Computed values

| compound | case | functional | remark | Arrhenius E$_{a}$ for molecular desorption at 250 °C [eV] | log10 of the molecular desorption rate constant in s⁻¹ at 150 °C | log10 of the molecular desorption rate constant in s⁻¹ at 250 °C | log10 of the molecular desorption rate constant in s⁻¹ at 350 °C |
|---|---|---|---|---|---|---|---|
| non-crystalline SiO$_{2}$ with 4.1 surface OH groups per square nanometer | isopropoxodimethylaluminium adsorbed on a full inhibitor layer of bis(dimethylamino)dimethylsilane (bound by SiMe2(NMe2)2 + H* → SiC4H12N* + C2H7N; 2.1 per nm²), less one molecule per cell,, slab cell with a surface area of 1.45 nm² | transition-state theory on HSE06-D3(BJ)//r²SCAN+rVV10 | not checked against measurements; one patch of a glass that a learned potential made; the reference layer relaxed to a lower form; the slab has a lower form; with estimated vibrations | 1.54 | 0.9 | 4.4 | 6.7 |